{"formula": "WAl₂O₆", "sg": "P3̄1m", "case": "biaxially strained by -3.6% in the (0001) plane, cell otherwise fixed", "xc": "DD-r2SCANH", "theoretical band gap Eg [eV]": 4.89}